Simulation summary

SrHg3F8 (Pm-3m) by LDA (remark: doubtful: the cell and its end members may not have kept one structure) => excess enthalpy over a mechanical mixture of Fm-3m SrF2 and Fm-3m HgF2 -4.336 meV/atom